## InScO3 (R-3, no. 148)
MACE-MPA-0+D3(BJ) (machine-learned potential) results
remark: without LO-TO splitting
highest Γ-point phonon frequency: 610 cm⁻¹

## rhombohedral AgSbTe2, Mg-on-Ag substitution (MgAg), 1 out of 7
r2SCAN results
electronic DOS in a window of about ±0.4 eV centered on the Fermi energy: 0.185 states/eV per atom

## Sn2S3Se (Cm, no. 8), nanosheet, 3 ML
PBE+D3(BJ) results
remark: doubtful
ionization potential (IP): 6.00 eV

## AlMn3 (Fm-3m, no. 225), (110) facet, 4.0-Å-thick slab
LDA results
remark: not the ground state; doubtful
electronic DOS in a window of about ±0.2 eV centered on the Fermi energy: 1.133 states/eV per atom
spin polarization near E_F: -5.16 %
largest on-site spin moment: 2.153 Bohr magnetons

## WTaSe4 (P-6m2, no. 187), As-on-Se substitution (AsSe) (next to 3 W), +0.5% equibiaxial strain parallel to (0001), As doping level 6.25%
PBEsol results
remark: doubtful
electronic DOS in a window of about ±0.4 eV centered on the Fermi energy: 0.477 states/eV per atom

## MoCoGe2 (P2_1, no. 4)
PBEsol results
length of lattice vector a: 4.822 Å
cell parameter along the b axis: 4.722 Å
unit-cell parameter c: 4.846 Å
calculated density: 9.034 g/cc
average nearest-neighbor distance: 2.412 Å
cell angle beta (conventional cell): 90.26 degrees

## Al3CuNiPt (R3m, no. 160), Ge-on-Ni substitution (GeNi), 1 out of 4
r2SCAN+rVV10 results
electronic DOS in a window of about ±0.4 eV centered on the Fermi energy: 0.411 states/eV per atom

## MoWNb2 (P2/m, no. 10), Sc-on-Nb substitution (ScNb), 12.5% Sc-doped
AM05 results
electronic DOS in a window of about ±0.4 eV centered on the Fermi energy: 0.836 states/eV per atom

## CuAuCs2O2 (C2/m, no. 12), (010) facet, 8.7-Å-thick slab
PBEsol results
average nearest-neighbor distance: 2.195 Å
film thickness measured between the outermost atomic centers: 5.719 Å
shortest interatomic distance d_min: 1.815 Å

## KMgAs (P63mc), Ga substituting for Mg, 1 in 8
MACE-MPA-0 (machine-learned potential) results
ΔE_sub: 0.34 eV

## HfGeO4 (Cmmm)
r2SCAN results
calculated E_gap: 1.97 eV

## AgCl (R-3m), under +2.4% of biaxial strain in the (111) plane
PBEsol results
length of lattice vector a: 3.942 Å
unit-cell parameter c: 9.039 Å

## fluorite-type Al2Cu (Fm-3m), neutral Al-on-Cu antisite, 24-atom cell
PBEsol results
mean outward relaxation of the nearest neighbours around the defect: 0.126 Å
maximum host-atom displacement: 0.126 Å

## wurtzite GaN (P63mc), Ta substituting for Ga, under +0.75% of biaxial strain in the (0001) plane, 1 in 18
r2SCAN results
remark: doubtful: it includes the strain energy of another functional's geometry
ΔE_sub: 2.36 eV

## alpha-Fe2O3 (R-3c, no. 167), (0001) facet, 8.8-Å-thick slab
r2SCAN results
electron affinity (EA): 3.62 eV
measured: Fe2O3 (α, R-3c): electron affinity 4.5 eV

## TaTiC2 (P4/mmm), (110) surface, 8.8 Å film
PBEsol results
average nearest-neighbor distance: 2.117 Å
film thickness measured between the outermost atomic centers: 6.667 Å
shortest interatomic distance d_min: 2.045 Å